{"compound": "ScPdSn", "space_group": "F-43m", "method": "DFT (LDA)", "lowest Γ-point phonon frequency excluding acoustic modes (imaginary reported as negative) [cm-1]": 160.8}